First-principles data

Formula  Method  Remark  Energy of the proposed path's top above the separately adsorbed reactants [eV]
reaction H2O* + Cl* → HCl* + OH* on Al-terminated NiAl(100)  RPBE//rev-vdW-DF2  freeing the products takes more than this barrier; a lower minimum lies just before the saddle; no saddle, and the path may rise further; a reactant or product has no intact minimum  0.71